Simulation summary

Crystal	Case	Theory	Remark	Absolute IR intensity A per cell (E ∥ surface, both directions summed) [km/mol]
H-terminated Si(100)-(2×1) (one H per dimer atom)	band of the Ru-C stretch of CH bonded to two C and Ru (mixed with the motion of the slab's own bonds; Ru-Si stretch of Si bonded to Ru and four Si; the lower in wavenumber of 2 such; one mode per cell) at the reacting site after the step Si-H* + RuCp2 → Si-Ru(C5H5)* + CpH, simulation cell of 1.2 nm²	DFT (PBEsol)	not checked against measurements; the product may have lower forms; less sure, as it couples to atoms that were held; rough, from few k-points	7.1